First-principles data

| crystal | symmetry | system | theory | remark | result |
|---|---|---|---|---|---|
| Heusler ScPt₂Sn | - | r2SCAN structure | DFT (r2SCAN) | the lattice has imaginary phonons at 295 K in one or more functionals | ballistic conductance per area (across the (001) plane) 0.706 ×10¹⁵ S/m²; ballistic conductance per area (across the (110) plane) 0.739 ×10¹⁵ S/m²; ballistic conductance per area (across the (111) plane) 0.761 ×10¹⁵ S/m² |
| CH2N adsorbed on Si-terminated Mo3Si(110) | - | - | optB88-vdW//rev-vdW-DF2 | the same calculation in rev-vdW-DF2 missed its lab check | formation energy (against CH4(g), NH3(g) and H2(g)) 0.92 eV |
| the intermediate in the aqueous cleavage of the Si-C bond of Si(CH3)3-CH3 (a cluster model of a low-k organosilicate) by water | - | 3 further explicit waters, in pure water, dissociative path; at this point: with the bond broken and nothing in its place | B3LYP-D4/C-PCM | - | Si-C distance (bond to the leaving group) 2.560 Å |
| [Sn(C₅H₇O₂)(OH)₃(H₂O)] species in an aqueous medium | - | octahedral, singlet, ligand bound by 2 carbonyl O; ligand, in any protonation state: acetylacetonate | B3LYP-D4/C-PCM with 12 explicit outer waters | - | mean bond length from Sn to the ligand's carbonyl O 2.115 Å; mean bond length from Sn to hydroxide 2.033 Å; mean bond length from Sn to water 2.207 Å; number of hydrogen bonds donated to the outer waters 5; number of hydrogen bonds accepted from the outer waters 5 |
| hydroxylated m-ZrO₂(-111), bridging OH coverage 4.5 nm⁻² | - | reaction C2H3O2* + H2O → AcOH + OH* at a full inhibitor layer of acetic acid (bound by AcOH + OH* → C2H3O2* + H2O; 4.5 per nm²), 1.33 nm² cell | ωB97M-V//r²SCAN+rVV10 | r2SCAN+rVV10 missed its lab check on layers' densities and losses | reaction energy (from the separated reactants to the adsorbed products) 0.13 eV; reaction energy (from the separated reactants to the separated products) 1.24 eV; desorption energy of the gaseous product 1.11 eV |
| 4H-SiC | - | Mn interstitial defect, 4H polytype, charge +1, no free-carrier scattering, 1e20 defects/cm³ | HSE06 (partly with r²SCAN force constants) + T-matrix and Boltzmann transport | the same calculation in r2SCAN missed its lab check on dopants that give free carriers; the defect's scattering is probably a little low | mean phonon-defect scattering rate from the force-constant change alone (2 THz) 0.046 ns⁻¹; mean phonon-defect scattering rate from the force-constant change alone (3 THz) 0.24 ns⁻¹; mean phonon-defect scattering rate from the force-constant change alone (4 THz) 0.74 ns⁻¹; mean phonon-defect scattering rate from the force-constant change alone (6 THz) 4.4 ns⁻¹; mean phonon-defect scattering rate from the force-constant change alone (8 THz) 45 ns⁻¹; mean phonon-defect scattering rate from the force-constant change alone (12 THz) 95 ns⁻¹ |
| Pd_4 cluster on α-Al₂O₃(0001) hydroxylated with 15.3 bridging OH per nm² | - | lowest form found, unreacted with the surface | HSE06+D3(BJ)//r²SCAN+rVV10 | the same calculation in r2SCAN+rVV10 missed its lab check; a much lower form may have been missed; the program warned about an electronic state | binding energy per atom against isolated adatoms (positive if bound) 0.80 eV |
| Σ3 (111) symmetric tilt boundary with [1-10] tilt axis in face-centered cubic rhodium | - | - | DFT (r2SCAN) | this method missed its lab check; sensitive to the k-points | grain boundary energy 0.132 J/m²; excess volume per area 0.00 Å |
| gas-phase formation of SiHCl₂OCH₃ and HCl from SiHCl₃ and CH₃OH by protonolysis | - | - | transition-state theory with Eckart tunneling on PW6B95-D3(BJ)//ωB97X-D3(BJ) | the same calculation in ωB97M-V missed its lab check on rates | log10 of the rate constant in cm³ molecule⁻¹ s⁻¹ (100 °C, high-pressure limit) -21.8; log10 of the rate constant in cm³ molecule⁻¹ s⁻¹ (200 °C, high-pressure limit) -20.2; log10 of the rate constant in cm³ molecule⁻¹ s⁻¹ (300 °C, high-pressure limit) -19.1; log10 of the rate constant in cm³ molecule⁻¹ s⁻¹ (400 °C, high-pressure limit) -18.4 |
| near-interface Si dangling bond with three O neighbours in SiO₂/Si(001) (model 2) | - | 2.6 Å into the amorphous SiO2 from interface 1, total charge +1, reaction: Si-H + H on an anion → bare Si + H2 | hybrid DFT (HSE06) | one path at one site in one model; this method missed its lab check | reverse barrier 0.31 eV |
| the gas-phase reaction NbI2 → NbI + I | - | - | PBE0-D3(BJ) | not checked against measurements | bond dissociation enthalpy at 298 K 337.0 kJ/mol; reaction entropy at 298 K and 1 bar 114 J/(mol K) |
| clean TiN(100) | - | reaction RuCp2 → C10H9Ru* + H* (by C-H scission, on the surface's metal atoms; RuCp2 = bis(cyclopentadienyl)ruthenium) at a full inhibitor layer of butanethiol (bound by BuSH → C4H9S* + ½ H2; 5.6 per nm²), 1.78 nm² cell, gas at 10 Pa | transition-state theory on rev-vdW-DF2//r²SCAN+rVV10 | not checked against measurements; from a constrained structure, not a true saddle; the final products' energy is unknown; the inhibitors move aside, over an unknown barrier; the reference layer relaxed to a lower form; with estimated vibrations | log10 of the net rate per site in s⁻¹, ignoring competing reactions (150 °C) -66.4; log10 of the net rate per site in s⁻¹, ignoring competing reactions (250 °C) -53.7; log10 of the net rate per site in s⁻¹, ignoring competing reactions (350 °C) -45.0 |
| gaseous VCl3I | - | name: trichloroiodovanadium | B2GP-PLYP-D3(BJ)//ωB97X-D3(BJ) | not checked against measurements; spin-contaminated; probably a little low, as the bonds to iodine come out too short | anion vertical detachment energy 4.01 eV |
| InGaZnO₄ | P2/m | substitutional Ir impurity at the Ga site, Ga and Zn ordered in rows, charge +1, spin 1/2, about Cs symmetry, nucleus: O with 1 Ga at 1.89 Å, 1 Ir at 1.94 Å and 1 Zn at 2.06 Å, 1.94 Å from the atom with the most spin, mean of 2 alike | DD-PBE0 on HSE06 geometries | - | isotropic ¹⁷O hyperfine coupling a -45.0 MHz; axial ¹⁷O hyperfine coupling b (A∥ = a + 2b) -14.7 MHz; quadrupole coupling eQVzz/h of ¹⁷O 7.93 MHz; net spin on the atom (in its Voronoi cell) 0.086 electrons |
| gas-phase dissociation SiH3Et⁺ → SiH3⁺ + C2H5 | - | - | ωB97M-V//ωB97X-D3(BJ) | not checked against measurements | dissociation energy at 0 K 1.87 eV |
| pair of neutral Si and Ge atoms in vacuum | - | lowest electronic state found, head-on collision, by centre-of-mass energy | scalar-relativistic Hartree-Fock | not checked against measurements | distance of closest approach (at 1 eV) 1.815 Å; distance of closest approach (at 3 eV) 1.699 Å; distance of closest approach (at 10 eV) 1.477 Å; distance of closest approach (at 30 eV) 1.213 Å; distance of closest approach (at 100 eV) 0.916 Å; distance of closest approach (at 300 eV) 0.696 Å |
| gaseous MoMeF5 | - | name: pentafluoro(methyl)molybdenum | binary-encounter-Bethe (BEB) theory on Hartree-Fock orbitals with an ωB97M-V threshold | not checked against measurements; Hartree-Fock's electronic state may differ from DFT's | electron-impact ionization rate coefficient (Maxwellian electrons, kT = 2 eV) 3.1e-17 m³/s; electron-impact ionization rate coefficient (Maxwellian electrons, kT = 3 eV) 4.3e-16 m³/s; electron-impact ionization rate coefficient (Maxwellian electrons, kT = 5 eV) 4.8e-15 m³/s; electron-impact ionization rate coefficient (Maxwellian electrons, kT = 10 eV) 4e-14 m³/s |
| β-Ga₂O₃ | - | Ga self-interstitial, charge +2, spin 1/2, about Cs symmetry, nucleus: O with 4 Ga at 1.90 to 2.12 Å, 1.9 Å from the atom with the most spin, mean of 2 alike | r²SCAN on HSE06 geometries | this charge is never the stable one; in a test radical the isotropic part was over 25% off the all-electron value | isotropic ¹⁷O hyperfine coupling a -76.8 MHz; axial ¹⁷O hyperfine coupling b (A∥ = a + 2b) -9.56 MHz |
| gas-phase dissociative electron attachment e⁻ + Hf(CF3)(OMe)3 → Hf(CF3)(OMe)2⁻ + OCH3 | - | - | ωB97M-V//ωB97X-D3(BJ) | not checked against measurements | thermochemical threshold energy at 0 K 4.64 eV |
| V₂GaC | P6₃/mmc | (11-20) top surface, current along [1-100], single crystal with fully diffuse surfaces | r²SCAN + a Boltzmann size-effect model | not checked against measurements; its bulk resistivity comes from a calculation that missed its lab check | thin-film resistivity at 295 K (5 nm thick) 27.0 μΩ cm; thin-film resistivity at 295 K (10 nm thick) 22.3 μΩ cm; thin-film resistivity at 295 K (20 nm thick) 19.8 μΩ cm |
| anatase TiO2 | I41/amd | Er on Ti's site | hybrid DFT (HSE06) | this charge state isn't settled | distance from the Er atom to its nearest neighbour, O (charge +3) 2.03 Å; displacement of the Er atom from the lattice site (charge +3) 0.58 Å; distance from the Er atom to its nearest neighbour, O (charge +1) 2.11 Å; displacement of the Er atom from the lattice site (charge +1) 0.13 Å; distance from the Er atom to its nearest neighbour, O (charge -1) 2.12 Å; displacement of the Er atom from the lattice site (charge -1) 0.00 Å |
| electron-attachment-induced cleavage of vapor-phase MnCl(CO)₂ into neutral Mn(CO)₂ and the atomic chlorine anion | - | - | r²SCAN-D4//ωB97X-D3(BJ) | not checked against measurements | thermochemical threshold energy at 0 K 0.23 eV |
| aqueous cleavage of the Si-O bond of C8H24O4Si4 (SMILES C[Si]1(C)O[Si](C)(C)O[Si:1](C)(C)[O:2][Si](C)(C)O1, between its mapped atoms) by acid hydrolysis with H3O⁺ | - | 3 further explicit waters, etchant at 1 mol/L, associative path | B3LYP-D4/C-PCM | this method missed its lab check; probably too high, as the hydronium must stay beside the bond | Gibbs energy rise at 25 °C (between the two points that set ωB97M-V's barrier) 105.4 kJ/mol |
| breaking of the Si-N bond by F⁻(aq) in silicon nitride modeled as the cluster Si(NHSiH₃)₂(NH₂)-NHSiH₃ | - | 3 further explicit waters, etchant at 1 mol/L, associative path | ωB97M-V/SMD//B3LYP-D4 | this method missed its lab check | electronic energy of the product complex relative to the separated reactants -78.3 kJ/mol |
| a free-standing (001) film of 6 cation layers cut from polar orthorhombic (Pca21) Hf0.5Zr0.5O2 | - | polar axis c, Hf and Zr in alternate planes, with 1 × (NH2⁻ added on the positive face and H⁺ added on the negative face) per 26 Å² cell | r²SCAN+rVV10 | not checked against measurements | mean cation Bader charge in cation layer 1 (counted from the polarization's positive face) 2.61 e; mean cation Bader charge in cation layer 2 (counted from the polarization's positive face) 2.67 e; mean cation Bader charge in cation layer 3 (counted from the polarization's positive face) 2.67 e; mean cation Bader charge in cation layer 4 (counted from the polarization's positive face) 2.67 e; mean cation Bader charge in cation layer 5 (counted from the polarization's positive face) 2.67 e; mean cation Bader charge in cation layer 6 (counted from the polarization's positive face) 2.62 e |
| SiHF₂* ⟶ SiF₂* + H* at the Ni-terminated (100) facet of δ-phase Ni₂Si (lattice constants b < a < c) | - | - | harmonic transition-state theory on r²SCAN+rVV10//rev-vdW-DF2 | the same calculation in rev-vdW-DF2 missed its lab check on barriers | log10 of the forward rate constant in s⁻¹ (200 °C) 9.9; log10 of the forward rate constant in s⁻¹ (300 °C) 10.6; log10 of the forward rate constant in s⁻¹ (400 °C) 11.1 |
| zinc-blende Ge₀.₅Si₀.₅ | - | substitutional Mg impurity at the Ge site, ordered model, neutral, 2 unpaired electrons, 1e20 defects/cm³ | HSE06 (partly with r²SCAN force constants) + T-matrix and Boltzmann transport | the same calculation in r2SCAN missed its lab check; leaves out scattering by the defect's spin or reorientation; the change in the bonds probably reaches beyond the atoms calculated; rough, as its electronic state depends on the k-points; the real, disordered material conducts heat much less well | mean phonon-defect scattering rate from the force-constant change alone (0.5 THz) 0.053 ns⁻¹; mean phonon-defect scattering rate from the force-constant change alone (1 THz) 0.98 ns⁻¹; mean phonon-defect scattering rate from the force-constant change alone (1.5 THz) 7.5 ns⁻¹; mean phonon-defect scattering rate from the force-constant change alone (2 THz) 170 ns⁻¹; mean phonon-defect scattering rate from the force-constant change alone (3 THz) 110 ns⁻¹; mean phonon-defect scattering rate from the force-constant change alone (4 THz) 85 ns⁻¹ |
| Ca_i in a-SiN:H ([H] = 20 at.%) | - | charge 0, mean over cells' lowest sites | DD-PBE0 on r²SCAN geometries | not checked against measurements; the glass is a bond-switching model; the guest binds to a flaw of the glass in some cells | solution energy (against a free Ca atom) -3.80 eV |
| one Ag atom on free-standing pristine graphene, at 4% biaxial tension | - | - | HSE06+rVV10 on r²SCAN+rVV10 geometries | not checked against measurements | barrier to pass through the sheet from where it lands 10.29 eV |
| TiB₂ | P6/mmm | Al diffusion via vacancies, on Ti's site, paired with a vacancy of Ti, rich limits set by the pure elements or spontaneous vacancies, ignoring other compounds | optB86b-vdW on r²SCAN geometries | the same calculation in r2SCAN missed its lab check; may not be converged with the cell's size; diffusion in real samples may be far faster | activation energy of diffusion with equilibrium vacancies (Ti-rich) 10.75 eV; activation energy of diffusion with equilibrium vacancies (B-rich) 7.46 eV |
| single Ti atom on freestanding monolayer 1H-MoS₂ with one Mo and its six coordinating S atoms removed | - | where it lands, in a periodic sheet of 74 atoms | HSE06+rVV10 on r²SCAN+rVV10 geometries | - | highest filled level relative to the vacuum (on the atom's side) -6.07 eV; lowest empty level relative to the vacuum (on the atom's side) -5.57 eV |
| clean (010)-oriented NiSi surface (Pnma convention, b shorter than a and c) | - | O atom (in OH; bonded to H, and to Si of the surface; donating an H bond to O) of reacted H2O2 (split into 2 × OH (on Si)), coverage 0.89 per nm² | RPBE ΔSCF on r²SCAN+rVV10 geometries | its lab check passed, but had no case like this; the thin slab distorts; the surface is metastable, as it has a lower form; other products may be lower | core-level O 1s binding energy (from the Fermi level, calibrated to one measured line) 531.15 eV |